DFT-r2SCAN gives Y4CNS2 (P2/m, #10) an average volume per atom of 18.3 Å^3/atom.
DFT-PBEsol predicts that In8Sn (I4/mmm, #139) has an average volume per atom of 25.4 Å^3/atom.
HSE06+D3 gives ordered Hf0.5Zr0.5S2 (C2/c, #15) an average volume per atom of 23.0 Å^3/atom.
PET-OMat-S (machine-learned potential) predicts that MnPtNi4 (P2/m, #10) has an average volume per atom of 12.0 Å^3/atom.